According to B2GP-PLYP-D3(BJ)//ωB97X-D3(BJ), the gas-phase dissociative electron attachment e⁻ + [Al(NMe2)3]2 → Al(NMe2)3⁻ + Al(NMe2)3 (remark: not checked against measurements) has a thermochemical reaction threshold ΔE(0 K) of 2.37 eV. At the PBE0-D3(BJ)//ωB97X-D3(BJ) level, the gas-phase dissociative ionization e⁻ + SbH2(SiMe3) → SbH2⁺ + SiMe3 + 2 e⁻ (remark: not checked against measurements) shows a thermochemical reaction threshold ΔE(0 K) of 11.32 eV. At the CCSD(T)//ωB97X-D3(BJ) level, Cl atom elimination from MoOCl(NH₂) upon gas-phase electron capture to leave the MoO(NH₂)⁻ anion (remark: not checked against measurements; some of this molecule's thresholds have a large triples correction; a ground state's spin is unsure) shows a thermochemical reaction threshold ΔE(0 K) of 3.43 eV. At the ωB97M-V//ωB97X-D3(BJ) level, the GeH₂F + F⁺ + 2e⁻ channel in the electron ionization of gas-phase GeH₂F₂ (remark: not checked against measurements) shows a thermochemical reaction threshold ΔE(0 K) of 22.91 eV. According to ωB97M-V//ωB97X-D3(BJ), the gas-phase dissociative ionization e⁻ + SiH3(iBu) → SiH2(iBu)⁺ + H + 2 e⁻ (remark: not checked against measurements) has a thermochemical reaction threshold ΔE(0 K) of 10.58 eV. According to ωB97M-V//ωB97X-D3(BJ), the gas-phase electron-impact dissociative ionization e + SiHFBrI → SiHFBr⁺ + I + 2e (remark: not checked against measurements) has a thermochemical reaction threshold ΔE(0 K) of 11.01 eV. At the ωB97M-V//ωB97X-D3(BJ) level, the gas-phase dissociative electron attachment e⁻ + BMe2(CH2tBu) → BMe2⁻ + CH2tBu (remark: not checked against measurements) shows a thermochemical reaction threshold ΔE(0 K) of 4.26 eV. According to B2GP-PLYP-D3(BJ)//ωB97X-D3(BJ), the gas-phase dissociative electron attachment e⁻ + Hf(iPr)Cl3 → HfCl3⁻ + iPr (remark: not checked against measurements) has a thermochemical reaction threshold ΔE(0 K) of 1.75 eV. At the B2GP-PLYP-D3(BJ)//ωB97X-D3(BJ) level, the gas-phase dissociative electron attachment e⁻ + SiF2(NEt2) → SiF2⁻ + NEt2 (remark: not checked against measurements) shows a thermochemical reaction threshold ΔE(0 K) of 1.81 eV. According to CCSD(T)//ωB97X-D3(BJ), the gas-phase dissociative ionization e⁻ + ZnEt(NH2) → ZnEt + NH2⁺ + 2 e⁻ (remark: not checked against measurements) has a thermochemical reaction threshold ΔE(0 K) of 14.81 eV. At the ωB97M-V//ωB97X-D3(BJ) level, the gas-phase dissociative ionization e⁻ + ZnEt → Zn + C2H5⁺ + 2 e⁻ (remark: not checked against measurements) shows a thermochemical reaction threshold ΔE(0 K) of 8.41 eV. At the PBE0-D3(BJ)//ωB97X-D3(BJ) level, the gas-phase dissociative ionization e⁻ + InMe(AsH3) → In(AsH3)⁺ + CH3 + 2 e⁻ (remark: not checked against measurements) shows a thermochemical reaction threshold ΔE(0 K) of 7.45 eV. According to PBE0-D3(BJ)//ωB97X-D3(BJ), ion-pair production in the gas phase (e + NFCl₂ → NFCl⁺ + Cl⁻ + e) (remark: not checked against measurements) has a thermochemical reaction threshold ΔE(0 K) of 8.69 eV. According to ωB97M-V//ωB97X-D3(BJ), Cl atom elimination from PtCl(CO)₂ upon gas-phase electron capture to leave the Pt(CO)₂⁻ anion (remark: not checked against measurements) has a thermochemical reaction threshold ΔE(0 K) of 1.31 eV. According to ωB97M-V//ωB97X-D3(BJ), the ionizing electron–Ni(C₂H₄)(CO)₃ collision in the gas phase that yields the Ni(CO)₃ cation, a neutral C₂H₄ fragment and 2 free electrons (remark: not checked against measurements; far from the other functionals; the double hybrid and the other functionals disagree) has a thermochemical reaction threshold ΔE(0 K) of 8.20 eV. According to PBE0-D3(BJ)//ωB97X-D3(BJ), the gas-phase dissociative ionization e⁻ + ZrMeF3 → ZrMeF2⁺ + F + 2 e⁻ (remark: not checked against measurements) has a thermochemical reaction threshold ΔE(0 K) of 13.96 eV. According to ωB97M-V//ωB97X-D3(BJ), electron-impact ion-pair formation from gas-phase CrO₂I₂ giving I⁺ and CrO₂I⁻ (remark: not checked against measurements; unsure, as CCSD(T) disagrees; the double hybrid and the other functionals disagree; includes a large, rough spin-orbit shift) has a thermochemical reaction threshold ΔE(0 K) of 7.99 eV. At the PBE0-D3(BJ)//ωB97X-D3(BJ) level, the BF₂ + Cl⁺ + 2e⁻ channel in the electron ionization of gas-phase BF₂Cl (remark: not checked against measurements) shows a thermochemical reaction threshold ΔE(0 K) of 18.13 eV. At the PBE0-D3(BJ)//ωB97X-D3(BJ) level, the gas-phase dissociative electron attachment e⁻ + TeH(OSiMe3) → TeH⁻ + OSiMe3 (remark: not checked against measurements) shows a thermochemical reaction threshold ΔE(0 K) of 0.55 eV. At the r2SCAN-D4//ωB97X-D3(BJ) level, the gas-phase dissociative electron attachment e⁻ + nBuNH2 → nBu + NH2⁻ (parent molecule: butylamine) (remark: not checked against measurements) shows a thermochemical reaction threshold ΔE(0 K) of 2.72 eV. At the ωB97M-V//ωB97X-D3(BJ) level, the ionizing electron–GaCl₂(NH₃) collision producing GaCl₂ + NH₃⁺ + 2e in the gas phase (remark: not checked against measurements) shows a thermochemical reaction threshold ΔE(0 K) of 11.03 eV. According to CCSD(T)//ωB97X-D3(BJ), the gas-phase dissociative electron attachment e⁻ + ZrCl(OEt) → Zr(OEt) + Cl⁻ (remark: not checked against measurements; a ground state's spin is unsure) has a thermochemical reaction threshold ΔE(0 K) of 1.46 eV. According to r2SCAN-D4//ωB97X-D3(BJ), the gas-phase dissociative ionization e⁻ + Hf(NH2)3(NMe2) → Hf(NH2)2(NMe2)⁺ + NH2 + 2 e⁻ (remark: not checked against measurements) has a thermochemical reaction threshold ΔE(0 K) of 9.98 eV. According to PBE0-D3(BJ)//ωB97X-D3(BJ), the gas-phase dissociative electron attachment e⁻ + MgCpH → MgCp + H⁻ (remark: not checked against measurements) has a thermochemical reaction threshold ΔE(0 K) of 2.26 eV.